We ran r2SCAN linear response, Monte Carlo on cesium manganese tin chloride (Cs2MnSnCl6) in Fm-3m (transition: Néel) and found that its Néel temperature from linear-response theory is 8 K. We ran DFT-HSE06 on lithium copper aluminum phosphide (Li2CuAlP2) in P-4m2 and found that its computed smallest direct gap is 1.65 eV. When K4BeTe3O12 in R-3m is calculated with DFT-r2SCAN, the ρ is 4.47 g/cm3 and the cohesive energy per atom is 3.86 eV atom⁻¹. When rhodium(III) oxide hydroxide in Pmn21 is calculated with DFT-r2SCAN, the ρ is 6.85 g/cm3 and the cohesive energy per atom is 4.38 eV atom⁻¹.